Formula, Space group, Method, Remark, Mixing energy relative to BaSrAu4 and CaSrAu4 in the Immm structure [meV/atom]
ordered Ba0.25Ca0.25Sr0.5Au2, C2/m, HISS, doubtful: the cell and its end members may not have kept one structure, 9.992